Simulation summary

Q: What does PBE0-D3(BJ)//ωB97X-D3(BJ) give for the gas-phase dissociative ionization e⁻ + Co(tBu-dad) → Co + tBu-dad⁺ + 2 e⁻ (tBu-dad: 1,4-di-tert-butyl-1,4-diazabutadiene) (remark: not checked against measurements; a ground state's spin is unsure)?
A: The thermochemical threshold energy at 0 K is 10.23 eV.

Task: estimate the HSE06 on r2SCAN geometries result for a Zn atom (neighbours O at 1.99, 2.01, 2.08 and 2.08 Å; nearest metal Ga at 2.86 Å; 2.27 Å from the defect) at an O vacancy (charge +2; the missing O was bonded to 1 Ga and 2 Zn; nearest metals Zn at 2.3 Å, Zn at 3.0 Å, Ga at 3.4 Å, Zn at 3.5 Å and Ga at 3.6 Å) in amorphous InGaZnO4 (remark: such values missed their lab check; a learned potential made the glass; includes a lasting rearrangement of the glass).
Answer: quadrupole coupling C_Q of ⁶⁷Zn -18.2 MHz and field-gradient asymmetry η 0.51

Q: What does rev-vdW-DF2 give for adsorbed layer of Br atoms on Si-terminated TaSi2(10-12) (supercell area of 1.53 nm²) (remark: the surface itself rearranges; may be far too high, as forms that rebuild the surface were set aside)?
A: The work function (9.8 per nm²) is 5.15 eV, the mean Bader charge per adsorbate (9.8 per nm²) is -0.53 e, the work function (10.5 per nm²) is 5.18 eV and the mean Bader charge per adsorbate (10.5 per nm²) is -0.54 e.

Task: estimate the LAK ΔSCF on r2SCAN geometries result for a Hf atom (bonded to 6 O at 2.01 to 2.23 Å; 3.1 Å into the amorphous HfO2 from the electrode's outer plane) in a stack of metal-insulator-metal structure with Ru(0001) electrodes and an amorphous HfO2 dielectric (remark: atoms' shifts narrowly missed their lab check; one small model of the interface; the stack has a lower, rebuilt form; the shift's zero is unsure by a few tenths of an eV; the frozen core made Hf's shifts 21% too large in test molecules).
Answer: core-level Hf 4f binding-energy shift (relative to the mean line 3 to 5.5 Å from the metal in the amorphous HfO2) -0.20 eV

Task: estimate the HSE06 (partly with r2SCAN force constants) + T-matrix and Boltzmann transport result for Hf replacing Ga in zinc-blende GaP (charge +1, defect conc. 1E20 cm-3, w/o free-carrier scattering) (remark: the same calculation in r2SCAN missed its lab check on dopants that give free carriers; the defect's scattering is probably a little low; from a small supercell, whose images affect the defect strongly).
Answer: mean phonon-defect scattering rate (0.5 THz) 0.048 ns⁻¹, mean phonon-defect scattering rate (1 THz) 1.1 ns⁻¹, mean phonon-defect scattering rate (1.5 THz) 12 ns⁻¹, mean phonon-defect scattering rate (2 THz) 210 ns⁻¹ and mean phonon-defect scattering rate (3 THz) 82 ns⁻¹

Q: What does RPBE give for interstitial S at a high-Σ asymmetric grain boundary in bcc Mo (Σ75, (3 -4 0)/(2 -11 10), 52.2°) (93 sites prescreened with a machine-learned potential, this one at rank 2 from the most stable, 0.67 solute atoms per square nanometre) (remark: not checked against measurements)?
A: The segregation energy from its most stable site in bulk Mo (negative if bound) is -2.64 eV.

Task: estimate the scalar-relativistic ωB97M-V result for an isolated pair of neutral Nb and W atoms (lowest electronic state found, classical scattering by the repulsive part of the potential, by centre-of-mass energy) (remark: not checked against measurements).
Answer: momentum-transfer cross section (at 100 eV) 4.64 Å², momentum-transfer cross section (at 300 eV) 3.18 Å², momentum-transfer cross section (at 1000 eV) 1.89 Å² and momentum-transfer cross section (at 3000 eV) 1.06 Å²

Q: What does r2SCAN+rVV10 give for a free-standing (112) film of 8 cation layers cut from tetragonal (P42/nmc) Hf0.5Zr0.5O2 (indexed on a 3.6 × 3.6 × 5.2 Å cell, Hf and Zr in alternate planes, with 1 × (3 O replaced by 2 N) on each face per 37 Å² cell) (remark: not checked against measurements; it may have no barrier to the lower form; only metastable)?
A: The spacing between cation layers 1 and 2 (counted from the face with the higher vacuum level) is 1.411 Å, the spacing between cation layers 2 and 3 (counted from the face with the higher vacuum level) is 1.975 Å, the spacing between cation layers 3 and 4 (counted from the face with the higher vacuum level) is 1.797 Å, the spacing between cation layers 4 and 5 (counted from the face with the higher vacuum level) is 1.835 Å, the spacing between cation layers 5 and 6 (counted from the face with the higher vacuum level) is 1.792 Å and the spacing between cation layers 6 and 7 (counted from the face with the higher vacuum level) is 1.955 Å.

Task: estimate the r2SCAN result for Rh (fcc) sigma-3 (112)[1-10] symmetric tilt grain boundary containing W (on a Rh site at a distance of 3.6 Å from the grain boundary plane, 1 solute atom per 0.71 nm² of boundary) (remark: this method missed its lab check).
Answer: segregation energy from a substitutional site in bulk Rh (negative if bound) 0.12 eV

Q: What does rev-vdW-DF2 on r2SCAN+rVV10 geometries give for the reaction Hf-O + HCl → Hf-Cl + H-O of one molecule with one Hf-O bond in amorphous-phase HfSiO4 (r(Hf–O) = 1.99 Å, θ(Hf–O–Si) = 109°, one bond selected for low ETS, attacked Hf CN = 5 (O), leaving O CN = 1 (Si) + 1 (Hf)) (remark: barely checked against measurements; a learned potential made the glass; probably about 0.2 eV too low, to judge by coupled cluster on molecules; the search is unsure in glasses with a metal; the attacked bond doesn't fully break)?
A: The transition-state energy (relative to the free gas and the empty glass) is -0.16 eV and the activation barrier (from the molecule's lowest state beside the bond) is 0.27 eV.

Q: What does r2SCAN ΔSCF on r2SCAN+rVV10 geometries give for a C atom (in C10H31N5Ta; bonded to 3 H and N; one of 10 alike) of reacted Ta(NMe2)5 (turned into C10H31N5Ta (with H from the slab, on O)) on amorphous Al2O3 with 7.2 OH per nm² (coverage 0.45 per nm²) (remark: its lab check passed, but had no case like this; one small patch, and a learned potential made the glass; the surface is metastable, as it has a lower form; other products may be lower)?
A: The core-level C 1s binding energy (from the vacuum level of the adsorbate-free surface, calibrated to one measured line) is 290.64 eV.

Task: estimate the HSE06 result for Ta at an interstitial site in c-Si (M_tot = 2 μ_B at q = +1, M_tot = 1 μ_B at q = 0) (remark: the spin is unsure; such barriers missed their lab check, and real ones can be far lower).
Answer: Marcus capture barrier (electron capture at charge +1) 0.56 eV and Marcus capture barrier (hole capture at charge 0) 0.92 eV

Task: estimate the HISS result for one N atom replacing one O atom in amorphous In-Ga-Zn oxide (In:Ga:Zn atomic ratio 2:1:1) (at an O site with original bond lengths of 1.86 and 1.90 Å (Ga–O) and 2.05 Å (In–O)) (remark: a learned potential made the glass; not checked against measurements, and a related check on crystals missed; a single hole may be bound too weakly; one site in one model).
Answer: effective correlation energy U 1.29 eV

Task: estimate the LAK on r2SCAN geometries result for an O atom (bonded to 1 In and 3 Zn; 2.56 Å from the defect) at an O vacancy holding two H (charge 0; as two H on metals; the missing O was bonded to 2 In and 2 Zn; nearest metals Zn at 1.9 Å, Zn at 2.3 Å, In at 2.4 Å, In at 2.6 Å and Zn at 2.7 Å) in amorphous InZnO_x (In/Zn = 1/3) (remark: such values missed their lab check; a learned potential made the glass; includes a lasting rearrangement of the glass; the sign means little, as η is near 1).
Answer: quadrupole coupling C_Q of ¹⁷O -2.56 MHz

Task: estimate the transition-state theory on rev-vdW-DF2//r2SCAN+rVV10 result for the reaction Si2H6(g) → Si2H5* + H* (dissociative adsorption) at the two atoms of one dimer (bare Ge and bare Ge) on otherwise H-covered Si(001)-2×1 (2.36 nm² cell) (remark: r2SCAN+rVV10 missed its lab check on barriers).
Answer: log10 of the rate of crossing the barrier in s⁻¹ (from the gas at 1 Torr, per free site, 400 °C) 0.5, log10 of the rate of crossing the barrier in s⁻¹ (from the gas at 1 Torr, per free site, 600 °C) 0.9, log10 of the rate of crossing the barrier in s⁻¹ (from the gas at 1 Torr, per free site, 800 °C) 1.1, log10 of the rate of crossing the barrier in s⁻¹ (from the gas at 1 Torr, per free site, 1000 °C) 1.3, log10 of the rate constant of crossing the barrier in s⁻¹ (from the adsorbed state, 400 °C) 8.6 and log10 of the rate constant of crossing the barrier in s⁻¹ (from the adsorbed state, 600 °C) 9.4

Task: estimate the HSE06 on r2SCAN geometries result for a Zn atom (bonded to 5 O and 1 H; to 6 O without the defect; 1.87 Å from the defect) at an O vacancy holding one H (charge -1; as H on metal; the missing O was bonded to 1 Ga and 3 Zn; nearest metals Ga at 1.6 Å, Zn at 1.6 Å, Ga at 2.0 Å, Ga at 3.2 Å and Ga at 3.3 Å) in amorphous indium gallium zinc oxide with an atomic ratio of In:Ga:Zn = 1:3:2 (remark: such values missed their lab check; a learned potential made the glass; it may ionize in a larger cell; metals trap two of the electrons, and in HSE06 such forms are almost never as stable as charge +1).
Answer: quadrupole coupling C_Q of ⁶⁷Zn 10.4 MHz

Q: What does PBEsol on HSE06 geometries give for Al replacing Sn paired with an O vacancy in cassiterite (SnO2) (charge +2, spin 1/2, about Cs symmetry, nucleus: Sn with 6 O at 2.02 to 2.24 Å, 2.24 Å from the atom with the most spin) (remark: the isotropic part lacks core polarization)?
A: The isotropic ¹¹⁹Sn hyperfine coupling a is 137 MHz and the axial ¹¹⁹Sn hyperfine coupling b (A∥ = a + 2b) is 4.34 MHz.

Q: What does ωB97M-V//ωB97X-D3(BJ) give for the gas-phase dissociative electron attachment e⁻ + Sb(vinyl) → Sb + C2H3⁻ (remark: not checked against measurements)?
A: The thermochemical threshold energy at 0 K is 1.81 eV.

Q: What does optB88-vdW//r2SCAN+rVV10 give for the reaction O-H* + HfCl4 → O-HfCl3* + HCl at a full inhibitor layer of trimethoxy(propyl)silane (bound by Si(nPr)(OMe)3 + H* → SiC5H13O2* + CH4O; 2.3 per nm²), less one molecule per cell, on hydroxylated monoclinic ZrO2(-111) facet bearing 4.5 bridging OH groups per square nanometer (surface cell area 1.33 nm²) (remark: not checked against measurements)?
A: The reaction energy (from the separated reactants to the adsorbed products) is -2.32 eV and the reaction energy (from the separated reactants to the separated products) is -1.84 eV.

Task: estimate the LAK on r2SCAN geometries result for an O atom (bonded to 3 Ga; 3.03 Å from the defect) at an O vacancy (charge +2; the missing O was bonded to 1 In and 2 Ga; nearest metals Ga at 1.7 Å, Ga at 1.8 Å, In at 2.1 Å, Ga at 3.0 Å and Ga at 3.2 Å) in amorphous InGaO_x (In/Ga = 1/1) (remark: such values missed their lab check; a learned potential made the glass).
Answer: quadrupole coupling C_Q of ¹⁷O 5.34 MHz

Task: estimate the PBEsol + defect scattering theory result for off-center substitutional Cl at the Zr site in Zr3Al (Pm-3m) (remark: not checked against measurements).
Answer: residual resistivity in the dilute limit 39.1 μΩ cm per at.%

Q: What does LAK + Boltzmann transport with a constant relaxation time give for I (Immm) (r2SCAN structure, axes a < b < c) (remark: the same calculation in r2SCAN missed its lab check on Hall coefficients for a constant mean free path; without dispersion, so weakly bound layers or chains may lie too far apart; the lattice has imaginary phonons at 295 K in one or more functionals; a component's sign depends on the scattering that is assumed; so anisotropic that a polycrystal's value can lie far from the mean; numerically unsure, as it hardly conducts in one direction)?
A: The ordinary weak-field Hall coefficient at 295 K (negative if electron-like) (field along a) is 7.33 ×10⁻¹⁰ m³/C, the ordinary weak-field Hall coefficient at 295 K (negative if electron-like) (field along b) is -0.376 ×10⁻¹⁰ m³/C, the ordinary weak-field Hall coefficient at 295 K (negative if electron-like) (field along c) is 0.765 ×10⁻¹⁰ m³/C and the ordinary weak-field Hall coefficient at 295 K (negative if electron-like) (averaged over directions) is 2.57 ×10⁻¹⁰ m³/C.

Q: What does r2SCAN+rVV10 give for wurtzite Al0.67Sc0.33N alloyed with La at 8.33% of the cation sites ((0001) film, 0% biaxial strain, one Al28Sc16La4N48 SQS, lowest-barrier unconstrained switching path found, 48 f.u.) (remark: not checked against measurements)?
A: The switching barrier is 60.3 meV per formula unit.

Task: estimate the HSE06-D3(BJ)//r2SCAN+rVV10 result for the reaction O-H* + O-SiH2(NHtBu)* → (O)2SiH2* + tBuNH2 (later ligand exchange; following O-H* + SiH2(NHtBu)2 → O-SiH2(NHtBu)* + tBuNH2; the grafted Si is bonded to one O of the surface) on OH-covered a-SiO2 with 4.1 OH nm⁻² (1.45 nm² supercell) (remark: not checked against measurements; one patch of a glass that a learned potential made).
Answer: reaction energy (to the separated products, at the best site found) 0.39 eV